Simulation summary

With r²SCAN+rVV10, we obtain for rearranged bare β-Ga2O3(010) after HCl adsorption to a coverage of 15.3 nm⁻² (surface area of 1.37 nm² per cell) (remark: a rebuilt layer, which a real surface needn't reach) a q_Ga from Bader analysis before modification, averaged over surface Ga that will bond to 1 added Cl of 1.97 e and an average backbond length to O before the modification for surface Ga bound to 1 of the added Cl (intact backbonds only) of 1.922 Å.
With r²SCAN+rVV10, we obtain for GaN(10-10) with one OH on each top Ga and one H on each top N, after adsorption of 6.1 HCl per nm² (surface area of 0.99 nm² per cell) (remark: a rebuilt layer, which a real surface needn't reach) an initial mean Bader charge on lifted surface O with 1 bonds to added H of -1.26 e and an average Bader charge after modification on lifted surface O bonded to 1 added H of -1.23 e.
With r²SCAN+rVV10, we obtain for initially bare hexagonal La2O3(0001), after replacing 0.8 O per nm² by 2 Cl each (1.20 nm² cell) a q_La from Bader analysis before modification, averaged over surface La that will bond to 1 added Cl of 2.09 e, a post-modification mean Bader charge of surface La bound to 1 added Cl of 2.08 e, an average backbond length to O before the modification for surface La bound to 1 of the added Cl (intact backbonds only) of 2.552 Å and a mean d(La–O) of intact back bonds, post-modification, surface La with 1 added Cl of 2.527 Å.
Calculations on initially clean Ge(100)-p(2×2) with buckled dimers after adsorption of 12.5 I atoms per nm² (surface area of 1.28 nm² per cell) with r²SCAN+rVV10 (remark: a lower structure may exist; a rebuilt layer, which a real surface needn't reach) yield an initial mean Bader charge on lifted surface Ge with 2 bonds to added I of 0.06 e, an average Bader charge after modification on lifted surface Ge bonded to 2 added I of 0.50 e, an initial (pre-modification) average length of the surviving Ge–Ge back bonds of a lifted surface Ge that gains 2 I from the added atoms of 2.531 Å and a bond length d_avg after modification (unbroken backbonds to Ge neighbors, lifted surface Ge coordinated to 2 added I) of 2.606 Å.
Calculations on initially bare anatase TiO2(101), after adsorbing 7.8 HCl per nm² (1.16 nm² cell) with r²SCAN+rVV10 (remark: a rebuilt layer, which a real surface needn't reach) yield an initial mean Bader charge on lifted surface O with 2 bonds to added H of -1.04 e and an average Bader charge after modification on lifted surface O bonded to 2 added H of -1.20 e.
With r²SCAN+rVV10, we obtain for initially bare Mo(211), after adsorbing 12.4 Br per nm² (0.97 nm² cell) (remark: a rebuilt layer, which a real surface needn't reach; r2SCAN+rVV10's magnetism here may be an artefact) a q_Mo from Bader analysis before modification, averaged over surface Mo that will bond to 1 added Br of 0.01 e, a post-modification mean Bader charge of surface Mo bound to 1 added Br of 0.19 e, an average backbond length to Mo before the modification for surface Mo bound to 1 of the added Br (intact backbonds only) of 2.697 Å and a mean bond distance from surface Mo carrying 1 added Br to its back-bonded Mo neighbours, intact bonds, after modification of 2.703 Å.
With r²SCAN+rVV10, we obtain for OH-terminated a-InGaZnO4 with 5.2 HCl/nm² adsorbed (rearranged structure) (surface area of 1.16 nm² per cell) (remark: a rebuilt layer, which a real surface needn't reach; one patch of a glass that a learned potential made) an initial mean Bader charge on lifted surface Zn with 1 bonds to added Cl of 1.34 e, an average Bader charge after modification on lifted surface Zn bonded to 1 added Cl of 1.32 e, an average length of the intact Zn–O back bonds before surface modification (lifted surface Zn bonded to 1 added Cl) of 1.937 Å and an average length of the intact Zn–O back bonds after surface modification (lifted surface Zn bonded to 1 added Cl) of 1.896 Å.
With r²SCAN+rVV10, we obtain for initially bare Au(111), after adsorbing 6.9 Cl per nm² (0.87 nm² cell) (remark: a rebuilt layer, which a real surface needn't reach) an initial mean Bader charge on lifted surface Au with 2 bonds to added Cl of -0.04 e, an average Bader charge after modification on lifted surface Au bonded to 2 added Cl of 0.40 e, an initial (pre-modification) average length of the surviving Au–Au back bonds of a lifted surface Au that gains 2 Cl from the added atoms of 2.899 Å and a bond length d_avg after modification (unbroken backbonds to Au neighbors, lifted surface Au coordinated to 2 added Cl) of 3.013 Å.
Calculations on initially bare tetragonal SrTiO3(001), SrO-ended, after replacing 0.8 O per nm² by S (1.21 nm² cell) with r²SCAN+rVV10 yield a q_Sr from Bader analysis before modification, averaged over surface Sr that will bond to 1 added S of 1.61 e, a post-modification mean Bader charge of surface Sr bound to 1 added S of 1.60 e, an average backbond length to O before the modification for surface Sr bound to 1 of the added S (intact backbonds only) of 2.671 Å and a mean d(Sr–O) of intact back bonds, post-modification, surface Sr with 1 added S of 2.703 Å.
With r²SCAN+rVV10, we obtain for S-covered W(110) at a coverage of 1.2 S atoms/nm², starting from the clean surface (surface area of 0.85 nm² per cell) a q_W from Bader analysis before modification, averaged over surface W that will bond to 1 added S of -0.07 e, a post-modification mean Bader charge of surface W bound to 1 added S of 0.13 e, an average backbond length to W before the modification for surface W bound to 1 of the added S (intact backbonds only) of 2.718 Å and a mean bond distance from surface W carrying 1 added S to its back-bonded W neighbours, intact bonds, after modification of 2.738 Å.
Calculations on O-covered Ir(111) at a coverage of 15.7 O atoms/nm², starting from the clean surface (surface area of 0.76 nm² per cell) with r²SCAN+rVV10 (remark: a rebuilt layer, which a real surface needn't reach) yield a q_Ir from Bader analysis before modification, averaged over surface Ir that will bond to 2 added O of -0.07 e, a post-modification mean Bader charge of surface Ir bound to 2 added O of 0.57 e, an average backbond length to Ir before the modification for surface Ir bound to 2 of the added O (intact backbonds only) of 2.698 Å and a mean bond distance from surface Ir carrying 2 added O to its back-bonded Ir neighbours, intact bonds, after modification of 2.729 Å.
With r²SCAN+rVV10, we obtain for a rearranged form of bare C54-TiSi2(001), after adsorbing 5.1 O per nm² (1.57 nm² cell) (remark: a rebuilt layer, which a real surface needn't reach) a q_Ti from Bader analysis before modification, averaged over surface Ti that will bond to 1 added O of 1.24 e, a post-modification mean Bader charge of surface Ti bound to 1 added O of 1.39 e, an average length of intact back bonds to Si and Ti before modification, for surface Ti that bonds to 1 added O of 2.654 Å and an average intact back-bond distance to Si and Ti on the modified surface, for surface Ti coordinated by 1 added O of 2.705 Å.
With r²SCAN+rVV10, we obtain for diamond(100)-(2×1), with one H on each dimer atom, after replacing 11.9 H per nm² by Br (surface area of 1.01 nm² per cell) (remark: a rebuilt layer, which a real surface needn't reach) an initial mean Bader charge on lifted surface C with 1 bonds to added Br of 0.01 e, an average Bader charge after modification on lifted surface C bonded to 1 added Br of -0.05 e, an initial (pre-modification) average length of the surviving C–C back bonds of a lifted surface C that gains 1 Br from the added atoms of 1.538 Å and a bond length d_avg after modification (unbroken backbonds to C neighbors, lifted surface C coordinated to 1 added Br) of 1.420 Å.